Computed values

LaAuAs [#194] | SevenNet-l3i5 (machine-learned potential) (remark: doubtful: it relaxed to a cell whose proportions differ from the given one's by over 8%) | elastic constant C44 22.04 GPa | Poisson's ratio (Hill average) 0.335 | longitudinal speed of sound in a polycrystal 3.330 km/s | transverse speed of sound in a polycrystal 1.657 km/s | elastic Debye temperature 192.0 K
Ta3Nb4C2N5 [#156] | PET-OMat-S (machine-learned potential) | elastic constant C44 171.9 GPa | Poisson's ratio (Hill average) 0.241
InAlNSb [#156] | PET-OMAD-S (machine-learned potential) | elastic constant C44 14.43 GPa | Poisson's ratio (Hill average) 0.391 | longitudinal speed of sound in a polycrystal 4.062 km/s | transverse speed of sound in a polycrystal 1.719 km/s | elastic Debye temperature 208.4 K
Sr3Al2SnO9 [#164] | HSE06 | elastic constant C44 85.27 GPa | Poisson's ratio (Hill average) 0.277
Zr4SO3H4Br4 [R3m] | SevenNet-l3i5+D3(BJ) (machine-learned potential) | elastic constant C44 4.49 GPa | highest zone-centre vibration of the computed cell 2079 cm⁻¹ | energy of mixing from ZrSHBr and ZrOHBr in the R3m structure -0.112 meV/atom | Poisson's ratio (Hill average) 0.284
CaMgAgAu4 [#119] | PET-OMAD-S (machine-learned potential) | elastic constant C44 19.79 GPa | highest zone-centre vibration of the computed cell 294.4 cm⁻¹ | energy of mixing from CaMgAg5 and CaMgAu5 in the I-4m2 structure -34.26 meV/atom | Poisson's ratio (Hill average) 0.361 | longitudinal speed of sound in a polycrystal 3.331 km/s | transverse speed of sound in a polycrystal 1.552 km/s
GaAl3As3Bi [#160] | GFN1-xTB (tight binding) | elastic constant C44 17.20 GPa | highest zone-centre vibration of the computed cell 335.4 cm⁻¹ | Poisson's ratio (Hill average) 0.336 | longitudinal speed of sound in a polycrystal 3.941 km/s | transverse speed of sound in a polycrystal 1.957 km/s | elastic Debye temperature 221.5 K
Zr4Zn3Al [#123] | SevenNet-l3i5 (machine-learned potential) | elastic constant C44 57.61 GPa | Poisson's ratio (Hill average) 0.374 | longitudinal speed of sound in a polycrystal 4.705 km/s | transverse speed of sound in a polycrystal 2.108 km/s | elastic Debye temperature 266.3 K
V5MnFe4 [#123] | SevenNet-0 (machine-learned potential) | elastic constant C44 25.80 GPa | Poisson's ratio (Hill average) 0.428 | longitudinal speed of sound in a polycrystal 5.709 km/s | transverse speed of sound in a polycrystal 2.030 km/s | elastic Debye temperature 300.7 K
CrRh2 [#189] | MACE-MPA-0 (machine-learned potential) | elastic constant C44 99.23 GPa | Poisson's ratio (Hill average) 0.306 | longitudinal speed of sound in a polycrystal 6.048 km/s | transverse speed of sound in a polycrystal 3.198 km/s | elastic Debye temperature 449.3 K
CrFe2Rh [I4/mmm] | PET-OMat-S (machine-learned potential) | elastic constant C44 111.3 GPa | Poisson's ratio (Hill average) 0.280 | longitudinal speed of sound in a polycrystal 5.312 km/s | transverse speed of sound in a polycrystal 2.935 km/s | elastic Debye temperature 418.9 K
Ti2Si5C7 [#160] | PET-OMat-S (machine-learned potential) | elastic constant C44 56.46 GPa | Poisson's ratio (Hill average) 0.274
InSiTe3 [#162] | rev-vdW-DF2 | elastic constant C44 9.04 GPa | Poisson's ratio (Hill average) 0.261
CdZn3Se4 [#121] | PBEsol | elastic constant C44 34.04 GPa | Poisson's ratio (Hill average) 0.325 | longitudinal speed of sound in a polycrystal 4.159 km/s | transverse speed of sound in a polycrystal 2.117 km/s | elastic Debye temperature 245.7 K
Rh3Pt [#139] | PET-OMat-S (machine-learned potential) | elastic constant C44 153.3 GPa | Poisson's ratio (Hill average) 0.276 | longitudinal speed of sound in a polycrystal 5.360 km/s | transverse speed of sound in a polycrystal 2.980 km/s | elastic Debye temperature 406.0 K
MgNiN [P4/mmm] | PET-OMat-S (machine-learned potential) | elastic constant C44 36.46 GPa | Poisson's ratio (Hill average) 0.303 | longitudinal speed of sound in a polycrystal 6.796 km/s | transverse speed of sound in a polycrystal 3.615 km/s | elastic Debye temperature 529.1 K